Computed values

| Compound | Symmetry | System | expt. | Theory | Remark | Conduction-band effective mass [m_0] |
|---|---|---|---|---|---|---|
| cinnabar-type HgSe | P3121, no. 152 | - | HgSe (zinc blende, F-43m): electron mass 0.03 m_e | DFT-PBEsol | - | 1.14 |
| monoclinic ordered MoS1.5Se0.25Te0.25 | Pm, no. 6 | - | - | PBE+D3(BJ) | - | 0.72 |
| tetragonal ordered Ba0.5Sr0.5HfO3 | P4/mmm, no. 123 | (110)-plane biaxial strain: +0.8% | - | RPBE | - | 0.50 |
| trigonal ordered Cd0.5Zn0.5Te | P3m1, no. 156 | (0001)-plane biaxial strain: -0.75% | - | PBEsol+D3 | - | 0.09 |
| Hf3ZrO8 | P-42m | -1.5% biaxial strain in the (001) plane | - | DFT-PBE | - | 0.98 |
| zinc-blende AlP | - | (111)-plane biaxial strain: +0.8% | - | WC | - | 0.33 |
| monoclinic ordered Al0.5Ga0.5P0.5As0.25Sb0.25 | Cm, no. 8 | - | - | DFT-PBEsol | doubtful | 0.14 |
| tetragonal Ba2ScTaO6 | P4/mmm, no. 123 | (001)-plane biaxial strain: -3.6% | - | DFT-r2SCAN | doubtful | 0.44 |
| rhombohedral ordered YIn0.5Ga0.5O3 | R3, no. 146 | P = 16 GPa | - | WC | - | 0.36 |
| orthorhombic Sr2ZrSnO6 | Pmna, no. 53 | - | - | vdW-DF2 | - | 0.40 |
| Sn2AlTaO6 | P4/mmm | - | - | DFT (LDA) | doubtful | 0.39 |
| trigonal Cd3Be3S5Se | P3m1, no. 156 | - | - | GLLB-SC | - | 0.28 |
| cubic Lu2Si2O7 | Fd-3m, no. 227 | +0.5% uniaxial deformation along [110] | - | DFT-r2SCAN | doubtful | 1.22 |
| trigonal HgPbSe2 | P3m1, no. 156 | - | - | mBJ | - | 0.22 |
| cubic double perovskite Ba2YNbO6 | - | -4.5% uniaxial deformation along [111] | - | DFT-PBE | - | 0.57 |
| sulvanite-type Cu3NbS4 | - | +2% uniaxial deformation along [001] | - | DFT-PBEsol | - | 1.17 |
| trigonal Cs4RhAgC4 | P-3m1, no. 164 | - | - | DFT-PBEsol | - | 0.53 |
| rhombohedral PbHgTe2 | R3m, no. 160 | - | - | PBE+D3 | - | 0.26 |
| tetragonal Ba2SrTi3O9 | P4mm, no. 99 | (001)-plane biaxial strain: +2.4% | - | DFT-PBEsol | - | 0.59 |
| monoclinic ordered Mg0.5Zn0.5O | Cm, no. 8 | - | - | DFT-PBEsol | - | 0.27 |
| cubic SrSnO3 | Pm-3m, no. 221 | P = 20 GPa | - | DFT-r2SCAN | - | 0.27 |
| monoclinic RbHSO4 | P21/c, no. 14 | - | - | DFT-PBE | - | 0.52 |
| monoclinic ordered Mg0.2Zn0.8O | C2/m, no. 12 | uniaxially strained by +2.25% along [001], zero transverse strain | - | DFT-PBEsol | - | 0.21 |
| scheelite HfGeO4 | - | (001)-plane biaxial strain: -1.5% | - | DFT-PBEsol | - | 0.73 |
| monoclinic SnBr4 | P21/c, no. 14 | P = 4 GPa | - | r2SCAN+D3(BJ) | - | 0.50 |
| rhombohedral ordered Mg0.5Zn0.5Se | R3m, no. 160 | - | - | DFT-PBEsol | - | 0.12 |
| KBiO2 | R-3m | - | - | r2SCAN+SOC | - | 0.37 |
| paratellurite (TeO2) | - | (100)-plane biaxial strain: -1.5% | - | DFT-PBEsol | - | 0.84 |
| InS | - | sheet, +2.4% uniaxial strain along a shortest lattice vector | - | AM05 | - | 0.23 |
| tetragonal Li5AgO2S | P4/mmm, no. 123 | -0.75% uniaxial deformation along [100] | - | DFT-PBE | doubtful | 0.77 |
| CaC2-type BaO2 | - | +1.5% uniaxial deformation along [110] | - | DFT-PBE | - | 0.59 |
| In4N3Cl3 | - | two-dimensional structure | - | DFT (LDA) | - | 0.17 |